r²SCAN+rVV10 run on indium and niobium co-doped HfO₂, monoclinic P21/c polymorph, 12.5% and 12.5% of cation sites respectively, fully relaxed, single Hf₂₄In₄Nb₄O₆₄ SQS finished: average Bader charge of In = 2.03 e, average Bader charge of Hf = 2.72 e, average Bader charge of Nb = 2.88 e, average Bader charge of O = -1.33 e